DFT results

According to DFT-PBEsol, randomly placed Hf vacancies in HfAl (Cmcm) (12% of Hf sites, equivalent to 6.2 per 100 total lattice sites) has a shortest distance from Hf to the nearest Hf of 3.01 Å, a shortest distance from Hf to the nearest Al of 2.76 Å and a shortest distance from Al to the nearest Al of 2.53 Å.